Computed values

According to r2SCAN+rVV10 with HSE06 band edges, a Ge vacancy in K2GeSe3 (space group P-1) (at the chemical potential limit most favorable to the defect) has a formation energy in the +2 charge state with the Fermi level at the valence band maximum of -0.13 eV, a formation energy in the +1 charge state with the Fermi level at the valence band maximum of 0.36 eV, a formation energy in the 0 charge state with the Fermi level at the valence band maximum of 1.03 eV, a formation energy in the -1 charge state with the Fermi level at the valence band maximum of 3.29 eV, a formation energy in the -2 charge state with the Fermi level at the valence band maximum of 5.29 eV and a formation energy in the -3 charge state with the Fermi level at the valence band maximum of 8.78 eV. At the r2SCAN+rVV10 with HSE06 band edges level, a Fe-on-Mg substitution in MgHg2S3 (space group Cmc21) (remark: further charges may be stable) shows a ZPL (h⁺ capture at q = 0) of 1.26 eV, a lattice reorganization energy λ (h⁺ capture, initial q = 0) of 0.26 eV, a mean phonon energy E_ph for capture of a hole by the 0 charge state of 30 meV, a lower bound to the Huang-Rhys S factor for hole capture at a centre in charge state 0 of 8.6, a classical barrier ΔE_b for non-radiative hole capture in the 0 charge state of 0.96 eV and an E_em (radiative h⁺ capture, initial charge 0) of 1.00 eV. At the r2SCAN+rVV10 with HSE06 band edges level, an As vacancy in Ge2As2Te5 (space group P-3m1) shows an E(0/-) - E_VBM of 0.00 eV, an E_CBM - E(0/-) of 0.48 eV, an E(-/2-) - E_VBM of 0.00 eV, an E_CBM - E(-/2-) of 0.48 eV, an E(2-/3-) - E_VBM of 0.01 eV and an E_CBM - E(2-/3-) of 0.47 eV. At the DD-RSH-CAM level, the H interstitial in Rb2Ag4S3 (space group C2/m) shows an E(+/-) - E_VBM of 1.18 eV and an E_CBM - E(+/-) of 0.22 eV. At the r2SCAN+rVV10 level, the (100) surface of Mg2Sn2AsP3 (space group C2) (ending in half a plane of P over MgSn) shows an energy of occupied surface states above the valence band maximum of 0.54 eV, a depth of empty surface states below the conduction band minimum of 0.45 eV and a mean of the two principal surface stresses (tension positive) of 1.0 N/m. According to r2SCAN+rVV10 with HSE06 band edges, a La-on-Sr substitution in Sr2GaSiP (space group P21/m) (lattice site 2e (0.23, 0.25, 0.96), growth environment where the defect forms most readily) (remark: further charges may be stable) has an energy of defect formation with the Fermi level at the gap centre of 0.50 eV. According to r2SCAN+rVV10 with HSE06 band edges, a N-on-Se substitution in RbAuSe (space group Cmcm) has a full width at half maximum of the emission band at 300 K for hole capture at charge -1 of 0.30 eV. At the HSE level, the complex formed by an Al-on-Zr substitution and the H interstitial in HfZrO4 (space group Pc) (alloy with ordered site occupancy) shows a spin magnetic moment in the +1 charge state of 1 Bohr magnetons, a spin magnetic moment in the 0 charge state of 0 Bohr magnetons and a spin magnetic moment in the -2 charge state of 0 Bohr magnetons.